Simulation summary

Task: estimate the r2SCAN+rVV10 result for initially clean Ag(111) after adsorption of 27.8 O atoms per nm² (cell area 0.86 nm²) (remark: a rebuilt layer, which a real surface needn't reach; from a provisional projection; the slab may be too thin).
Answer: initial mean ICOHP of intact Ag–Ag backbonds, surface Ag later bonded to 2 added O -0.60 eV and mean ICOHP of remaining silver–silver back bonds after the modification at surface Ag attached to 2 added O -0.36 eV